Compound  System  Method  Remark  Result
dissociation of adsorbed NH into adsorbed H and N on NH-covered Ir(211) (precoverage 9.1 nm⁻²)  cell cross-section 1.09 nm^2  r2SCAN+rVV10//rev-vdW-DF2  not checked against measurements; the layer rearranges into a higher form than its reference, and a lower one may exist  energy change of the surface reaction, each species adsorbed on its own 0.31 eV
surface reaction CH<sub>3</sub>CH<sub>2</sub>CHC* → CH<sub>3</sub>CHCHC* + H* over η2-CuAl(001) (Al/Cu termination, b < c < a setting)  -  RPBE//rev-vdW-DF2  not checked against measurements  energy change of the surface reaction, each species adsorbed on its own 0.24 eV
elementary step HCOOH* → CHOH* + O* on EtCp-covered Rh(111) (1.9 EtCp nm⁻²)  cell cross-section 1.57 nm^2  r2SCAN+rVV10//rev-vdW-DF2  not checked against measurements; the slab's lower magnetic state isn't used  energy change of the surface reaction, each species adsorbed on its own 0.23 eV
α-cristobalite SiO2(101) with 4.9 single silanols per nm²  reaction O-Zr(NMe2)3* + N2H4 → O-Zr(NMe2)2(NHNH2)* + HNMe2 (co-reactant's ligand exchange; following O-H* + Zr(NMe2)4 → O-Zr(NMe2)3* + HNMe2; the grafted Zr is bonded to one O and one OH of the surface), 1.63 nm² cell  r2SCAN+rVV10  not checked against measurements; other bonds change too; the starting surface has a lower form  ΔE from infinitely separated reactants to infinitely separated products -0.40 eV; ΔE<sub>rxn</sub> from separated reactants to products still adsorbed on the surface -1.00 eV; E<sub>des</sub> of the gas-phase product 0.60 eV
reaction AlH2(EtCp)* → AlH(EtCp)* + H* on Al/Ru-terminated RuAl(110)  -  rev-vdW-DF2  this method puts whole depositions too far uphill; an adsorbate's ring lies on the surface, and has nearly left its metal  energy change of the surface reaction, each species adsorbed on its own 0.05 eV
β-Si<sub>3</sub>N<sub>4</sub>(0001) with a mixed termination of 6.0 OH nm⁻² and 6.0 NH nm⁻²  etch step (*N)2Si(OH)2 + H2O(g) → (*N)Si(OH)3 + *NH (H2O breaking the Si-N back bond; once the site has reacted with 1 H2O; the site also has a dative bond to *NH2), supercell cross-section 1.50 nm²  RPBE//r2SCAN+rVV10  not checked against measurements; other bonds change too; the surface is metastable, as it has a lower form  reaction energy from separated reactants to product at the most favorable site found -1.88 eV
LiF(100)  ligand transfer F* + In(CH3)3 → CH3* + InF(CH3)2, which hands CH3 to a top Li atom (originally bonded to 5 F), 1.18 nm² cell  r2SCAN+rVV10  not checked against measurements; the ligand ends on another atom  ΔE<sub>r</sub> from isolated reactants to desorbed products 2.27 eV
amorphous phase of Zr<sub>2</sub>Al<sub>2</sub>O<sub>7</sub>  reaction Al-O + HCl → Al-Cl + H-O of one molecule with one Al-O bond, on average for 3 bonds taken as representative  r2SCAN on r2SCAN+rVV10 geometries  the same calculation in r2SCAN+rVV10 missed its lab check on reaction energies; a learned potential made the glass; the search is unsure in glasses with a metal; many such bonds gave no path; at some sites the attacked bond doesn't fully break; at some sites it includes a lasting rearrangement of the glass  Δ<sub>r</sub>E relative to the infinitely separated molecule and glass, negative if exoergic 2.15 eV
the reaction CH2CHCH2* → CH2CHCH* + H* on Pt(111)  -  rev-vdW-DF2  not checked against measurements  energy change of the surface reaction, each species adsorbed on its own 0.13 eV
reaction Cu(iPr-amd)* → Cu* + iPr-amd* on Al/Cu-terminated θ-CuAl2(101)  iPr-amd: N,N'-diisopropylacetamidinate  r2SCAN+rVV10//rev-vdW-DF2  this method puts whole depositions too far uphill  energy change of the surface reaction, each species adsorbed on its own 0.11 eV
the reaction Si2H6* → 2 SiH3* on Ru(0001) precovered with 11.8 F per nm²  1.02 nm² cell  r2SCAN+rVV10//rev-vdW-DF2  not checked against measurements; it may split as it lands; an adsorbed state may be short-lived  energy change of the surface reaction, each species adsorbed on its own -0.75 eV
α-AlF3(01-12) at its fivefold site  ligand transfer F* + Si(CH3)3(NMe2) → NMe2* + SiF(CH3)3, which hands NMe2 to a top Al atom (originally bonded to 5 F), 1.92 nm² cell  ωB97M-V//r2SCAN+rVV10  not checked against measurements; the product has a lower form  ΔE<sub>r</sub> from isolated reactants to desorbed products 1.02 eV; desorption energy of the volatile product 1.67 eV